Q: What does r2SCAN+rVV10 give for Al in place of Hf at the 180° domain wall on (010) in polar orthorhombic (Pca21) HfO2 (with the tetragonal pattern kept and the polar layers in register, at -1% biaxial strain across the polar axis, charge -1, defect at (0, 0, 0) of the non-polar parent's cell, one defect per 53 Å² of wall)?
A: The distance from Al to its nearest bonded neighbor at the lowest-energy domain-wall site is 1.82 Å, the Al Bader charge at the energetically favored wall site is 2.59 e, the shortest bond distance around Al in the more stable domain is 1.85 Å and the Al Bader charge in the more stable domain is 2.59 e.